## gaseous TaH2F, name: fluorodihydridotantalum
G0W0@ωB97X-D3(BJ)//ωB97X-D3(BJ) results
remark: not checked against measurements
binding energy of occupied level 7 (counted from the highest, with levels of like energy grouped): 15.8 eV
binding energy of occupied level 8 (counted from the highest, with levels of like energy grouped): 16.5 eV
binding energy of occupied level 9 (counted from the highest, with levels of like energy grouped): 36.3 eV

## gaseous BCl2, name: boron dichloride
G0W0@ωB97X-D3(BJ)//ωB97X-D3(BJ) results
remark: not checked against measurements
binding energy of occupied level 7 (counted from the highest, with levels of like energy grouped): 15.2 eV
binding energy of occupied level 8 (counted from the highest, with levels of like energy grouped): 15.5 eV
binding energy of occupied level 9 (counted from the highest, with levels of like energy grouped): 17.2 eV
binding energy of occupied level 10 (counted from the highest, with levels of like energy grouped): 17.7 eV
binding energy of occupied level 11 (counted from the highest, with levels of like energy grouped): 26.1 eV
binding energy of occupied level 12 (counted from the highest, with levels of like energy grouped): 27.0 eV

## gaseous SbMe, name: methylantimony
G0W0@ωB97X-D3(BJ)//ωB97X-D3(BJ) results
remark: not checked against measurements
binding energy of occupied level 7 (counted from the highest, with levels of like energy grouped): 22.5 eV

## gaseous CHClI, name: chloroiodomethyl radical
G0W0@ωB97X-D3(BJ)//ωB97X-D3(BJ) results
remark: not checked against measurements
binding energy of occupied level 7 (counted from the highest, with levels of like energy grouped): 14.4 eV
binding energy of occupied level 8 (counted from the highest, with levels of like energy grouped): 15.9 eV
binding energy of occupied level 9 (counted from the highest, with levels of like energy grouped): 16.1 eV
binding energy of occupied level 10 (counted from the highest, with levels of like energy grouped): 19.6 eV
binding energy of occupied level 11 (counted from the highest, with levels of like energy grouped): 20.2 eV
binding energy of occupied level 12 (counted from the highest, with levels of like energy grouped): 22.7 eV